crystal  space group  functional  density [g/cm³]  energy above competing phases [meV/atom]  cohesive energy [eV/atom]  states at Fermi level [per eV per atom]
CaNi2GeSb  I4mm  r2SCAN meta-GGA  6.41  60  4.10  0.59